First-principles data

InAl5N5Sb in #8 was studied in r²SCAN, where its theoretical density equals 4.254 g cm⁻³, its mean distance to the closest neighbouring atom equals 1.953 Å, its lattice parameter a equals 10.79 Å, its b lattice parameter equals 3.196 Å, its length of lattice vector c equals 10.79 Å and its conventional-cell β equals 112.1 deg. Within HSE06, Au3NbS3Se in #160 is found to have a theoretical density of 6.692 g cm⁻³, a mean distance to the closest neighbouring atom of 2.411 Å, a lattice parameter a of 8.529 Å, a length of lattice vector c of 10.15 Å and an avg. NN distance at the Au site (6 neighbors) of 2.680 Å. Within r²SCAN, Mo12IrRh3 in #202 is found to have a theoretical density of 11.22 g cm⁻³, a mean distance to the closest neighbouring atom of 2.554 Å, a lattice parameter a of 9.928 Å and an avg. NN distance at the Rh site (12 neighbors) of 2.774 Å. ScAl3BN5 in #160 was studied in HSE06, where its theoretical density equals 3.346 g cm⁻³, its mean distance to the closest neighbouring atom equals 1.810 Å, its lattice parameter a equals 3.064 Å, its length of lattice vector c equals 37.86 Å and its avg. NN distance at the Sc site (4 neighbors) equals 2.025 Å. Within PBEsol, Sc5In3 in #193 is found to have a theoretical density of 5.121 g cm⁻³, a mean distance to the closest neighbouring atom of 2.952 Å, a lattice parameter a of 8.441 Å, a length of lattice vector c of 5.984 Å and a d_min(In–any atom) of 2.943 Å. PtCo4Ni in #156 was studied in PBEsol, where its theoretical density equals 11.85 g cm⁻³, its mean distance to the closest neighbouring atom equals 2.447 Å, its lattice parameter a equals 2.561 Å, its length of lattice vector c equals 12.08 Å and its avg. NN distance at the Pt site (12 neighbors) equals 2.600 Å. MoRh in Amm2 was studied in PBEsol, where its theoretical density equals 11.44 g cm⁻³, its mean distance to the closest neighbouring atom equals 2.626 Å, its lattice parameter a equals 2.735 Å, its b lattice parameter equals 13.39 Å, its length of lattice vector c equals 4.731 Å and its d_avg (Mo site to first-shell neighbours) equals 2.710 Å. AgNa2VSe4 in #121 was studied in HSE06, where its theoretical density equals 4.273 g cm⁻³, its mean distance to the closest neighbouring atom equals 2.506 Å, its lattice parameter a equals 7.894 Å, its length of lattice vector c equals 6.494 Å and its avg. NN distance at the Ag site (8 neighbors) equals 3.149 Å. Within r²SCAN, Sn2ZnBi2 in #139 is found to have a theoretical density of 8.186 g cm⁻³, a mean distance to the closest neighbouring atom of 3.056 Å, a lattice parameter a of 4.094 Å, a length of lattice vector c of 17.44 Å and an avg. NN distance at the Zn site (8 neighbors) of 3.285 Å. Within PBEsol, MnFe2Al in #123 is found to have a theoretical density of 6.945 g cm⁻³, a mean distance to the closest neighbouring atom of 2.509 Å, a lattice parameter a of 3.548 Å, a length of lattice vector c of 3.678 Å and an avg. NN distance at the Al site (12 neighbors) of 2.540 Å. Within rVV10, MnMoO4 in #15 (remark: not the ground state) is found to have a theoretical density of 4.910 g cm⁻³, a mean distance to the closest neighbouring atom of 1.865 Å, a lattice parameter a of 6.575 Å, a b lattice parameter of 11.97 Å, a length of lattice vector c of 4.886 Å and a conventional-cell β of 130.9 deg. Measurements on MnMoO4 (monoclinic, C2/m) find a density of 4.05 g/cm³ (298 K). Within PBEsol, CsNa2PSe4 in #121 is found to have a theoretical density of 3.595 g cm⁻³, a mean distance to the closest neighbouring atom of 2.567 Å, a lattice parameter a of 7.439 Å, a length of lattice vector c of 8.776 Å and an avg. NN distance at the P site (4 neighbors) of 2.217 Å. LaGeTaO6 in #102 was studied in r²SCAN, where its theoretical density equals 7.144 g cm⁻³, its mean distance to the closest neighbouring atom equals 1.976 Å, its lattice parameter a equals 4.861 Å, its length of lattice vector c equals 9.609 Å and its avg. NN distance at the La site (6 neighbors) equals 2.379 Å. Hf2Pt6B in #225 was studied in r²SCAN, where its theoretical density equals 18.29 g cm⁻³, its mean distance to the closest neighbouring atom equals 2.299 Å, its lattice parameter a equals 8.236 Å and its avg. NN distance at the Hf site (12 neighbors) equals 2.913 Å. Hg6Cu in #166 was studied in r²SCAN, where its theoretical density equals 13.13 g cm⁻³, its lattice parameter a equals 7.903 Å, its length of lattice vector c equals 8.887 Å and its avg. NN distance at the Hg site (12 neighbors) equals 3.297 Å. TlScF6 in #148 was studied in r²SCAN, where its theoretical density equals 5.016 g cm⁻³, its mean distance to the closest neighbouring atom equals 2.043 Å, its lattice parameter a equals 5.299 Å, its length of lattice vector c equals 14.84 Å and its avg. NN distance at the Sc site (6 neighbors) equals 2.025 Å.